{"formula": "GdYPd6In", "sg": "P3m1", "xc": "PBEsol", "ρ [g/cc]": 10.01, "⟨dNN⟩ [Å]": 2.667, "length of lattice vector a [Å]": 5.659, "cell length c [Å]": 5.977, "mean bond length at the Gd site for 15-fold coordination [Å]": 3.215, "mean bond length at the Y site for 15-fold coordination [Å]": 3.214}
{"formula": "CdMg3ZnO5", "sg": "No. 1", "xc": "r²SCAN", "ρ [g/cc]": 4.357, "⟨dNN⟩ [Å]": 1.990, "length of lattice vector a [Å]": 4.675, "b-axis lattice constant [Å]": 5.689, "cell length c [Å]": 5.697, "mean bond length at the Zn site for 4-fold coordination [Å]": 1.991}
{"formula": "Pb6Sn4S6Te3Se", "sg": "No. 8", "xc": "PBEsol", "ρ [g/cc]": 7.226, "⟨dNN⟩ [Å]": 2.936, "length of lattice vector a [Å]": 34.79, "b-axis lattice constant [Å]": 4.258, "cell length c [Å]": 7.376, "β (conventional cell) [degrees]": 93.99}
{"formula": "RuRh2Co2Al5", "sg": "No. 10", "xc": "r²SCAN", "ρ [g/cc]": 7.451, "⟨dNN⟩ [Å]": 2.498, "length of lattice vector a [Å]": 6.509, "b-axis lattice constant [Å]": 2.938, "cell length c [Å]": 6.522, "β (conventional cell) [degrees]": 90.11}
{"formula": "InGaSb2", "sg": "P4/mmm", "xc": "r²SCAN", "ρ [g/cc]": 6.809, "⟨dNN⟩ [Å]": 2.964, "mean bond length at the In site for 6-fold coordination [Å]": 2.966, "mean bond length at the Ga site for 6-fold coordination [Å]": 2.966}
{"formula": "Zr2Ti2CuAg", "sg": "No. 6", "xc": "r²SCAN", "ρ [g/cc]": 6.810, "⟨dNN⟩ [Å]": 2.798, "mean bond length at the Ag site for 12-fold coordination [Å]": 2.949, "mean bond length at the Cu site for 12-fold coordination [Å]": 2.951}
{"formula": "Ta2NbVS10", "sg": "No. 6", "xc": "HSE06+D3", "ρ [g/cc]": 3.498, "⟨dNN⟩ [Å]": 2.205, "length of lattice vector a [Å]": 6.164, "b-axis lattice constant [Å]": 4.473, "cell length c [Å]": 14.23, "β (conventional cell) [degrees]": 90.27}
{"formula": "Fe2Co7Si3", "sg": "Immm", "xc": "PBEsol", "ρ [g/cc]": 7.949, "⟨dNN⟩ [Å]": 2.381, "length of lattice vector a [Å]": 3.882, "b-axis lattice constant [Å]": 5.614, "cell length c [Å]": 11.66, "mean bond length at the Fe site for 8-fold coordination [Å]": 2.387}
{"formula": "Nb12BiSb3", "sg": "Fm-3", "xc": "r²SCAN", "ρ [g/cc]": 9.439, "⟨dNN⟩ [Å]": 2.716, "length of lattice vector a [Å]": 10.59, "mean bond length at the Bi site for 12-fold coordination [Å]": 2.987, "mean bond length at the Sb site for 12-fold coordination [Å]": 2.952}
{"formula": "MnSc2FeO6", "sg": "No. 148", "xc": "r²SCAN", "remark": "not the ground state", "ρ [g/cc]": 4.611, "⟨dNN⟩ [Å]": 1.960, "length of lattice vector a [Å]": 5.275, "cell length c [Å]": 13.30, "mean bond length at the Sc site for 6-fold coordination [Å]": 2.154}
{"formula": "Ni2Si3", "sg": "No. 116", "xc": "r²SCAN", "ρ [g/cc]": 5.336, "⟨dNN⟩ [Å]": 2.277, "length of lattice vector a [Å]": 5.486, "cell length c [Å]": 8.339, "mean bond length at the Ni site for 6-fold coordination [Å]": 2.379}
{"formula": "CrWCo10", "sg": "No. 8", "xc": "r²SCAN", "remark": "doubtful", "ρ [g/cc]": 10.19, "⟨dNN⟩ [Å]": 2.443, "length of lattice vector a [Å]": 5.001, "b-axis lattice constant [Å]": 8.170, "cell length c [Å]": 6.704, "β (conventional cell) [degrees]": 101.0}
{"formula": "Ti2B", "sg": "No. 12", "xc": "r²SCAN", "ρ [g/cc]": 4.540, "⟨dNN⟩ [Å]": 2.161, "length of lattice vector a [Å]": 11.52, "b-axis lattice constant [Å]": 3.030, "cell length c [Å]": 4.553, "β (conventional cell) [degrees]": 101.1}
{"formula": "In6Al3GaP10", "sg": "No. 6", "xc": "PBEsol", "ρ [g/cc]": 4.096, "⟨dNN⟩ [Å]": 2.430, "length of lattice vector a [Å]": 6.986, "b-axis lattice constant [Å]": 4.045, "cell length c [Å]": 16.65, "β (conventional cell) [degrees]": 97.96}
{"formula": "W2Au10Zn3Pd", "sg": "No. 38", "xc": "r²SCAN", "ρ [g/cc]": 16.61, "⟨dNN⟩ [Å]": 2.772, "length of lattice vector a [Å]": 5.930, "b-axis lattice constant [Å]": 7.646, "cell length c [Å]": 11.64, "mean bond length at the Pd site for 12-fold coordination [Å]": 2.871}
{"formula": "Ir3Rh3TiAl", "sg": "No. 69", "xc": "r²SCAN", "ρ [g/cc]": 14.24, "⟨dNN⟩ [Å]": 2.671, "length of lattice vector a [Å]": 7.650, "b-axis lattice constant [Å]": 7.653, "cell length c [Å]": 15.29, "mean bond length at the Al site for 12-fold coordination [Å]": 2.700}